Al7Rh (space group P4/mmm, no. 123) by BEEF-vdW -> volume 15.5 Å^3/atom